Simulation summary

Compound  Space group  System  Functional  Remark  Energy of substitution [eV]
yttrium tetraboride  P4/mbm, tetragonal  oxygen dopant on a boron site (site 1 of 3), on 1 of 32 sublattice sites  DFT-LDA  doubtful: it includes the strain energy of another functional's geometry  0.80
GaAl₂AsSb₂  I4̄m2, tetragonal  silicon dopant on a gallium site, on 1 of 5 sublattice sites  SevenNet-0 (machine-learned potential)  -  0.77
USi3  Pm-3m  Y substituting for U, 1 in 8  HSE06 hybrid DFT  -  0.58
Cd2Zn4SeTe5  P1  Sb substituting for Zn (site 1 of 4), 1 in 8  DFT (PBEsol)  -  2.10